* AgSnBi (I4mm, tetragonal), (100) slab, 6.7-Å-thick slab: HSE06 computed band gap 0.00 eV
* HfZr₂NbN₄ (R3m, rhombohedral), (112̄0) slab, 7.9-Å-thick slab: PBEsol computed band gap 0.00 eV
* Mg₄Hf₄Sb₃As (Amm2, orthorhombic): PBEsol computed band gap 0.00 eV
* CaEuFe4Si4 (Cmmm): AM05+U computed band gap 0.00 eV
* TiMo₂RuN₄ (P3̄m1, trigonal), (112̄0) slab, 4.3-Å-thick slab: HSE06 computed band gap 0.00 eV
* Ti₂VSi₂Ge (Cmmm, orthorhombic): r2SCAN+rVV10 computed band gap 0.00 eV
* LaZrNi2Ge2 (P-3m1), (11-20) surface, 4.2 Å film: HISS computed band gap 0.00 eV
* FeRuP2 (C2): HSE06 computed band gap 0.00 eV
* BaNiO₂, (100)-cut slab, thickness ≈ 14 Å: vdW-DF-cx (remark: doubtful: so small a gap may close between the k-points) computed band gap 0.09 eV
* Ca₂MgIn₆, (101̄0)-cut slab, ~11 Å thick, indexed on the ordered crystal's axes, outermost In replaced by Tl: r2SCAN computed band gap 0.00 eV
* Sn₂Ge₂SeTe₃ (Cm, monoclinic): PBE0 (remark: doubtful) computed band gap 1.10 eV
* Ta₂Mo (P4/nmm, tetragonal): PBEsol+DMFT computed band gap 0.00 eV
* Co₃Si (Pmmn, orthorhombic), (100) slab, 4.0-Å-thick slab: PBEsol computed band gap 0.00 eV; vs measured: bulk Co3Si (phase not stated): band gap 0 eV (metallic, no gap)
* CdSbO₂Cl (P2₁/m, monoclinic), (010) slab, 8.0-Å-thick slab: HSE06 computed band gap 3.47 eV
* Mg4MnPd5 (P4/mmm), (110) surface, 4.3 Å film: HSE12s (remark: not the ground state) computed band gap 0.00 eV
* Fe3N2 (Pnma): HISS computed band gap 0.00 eV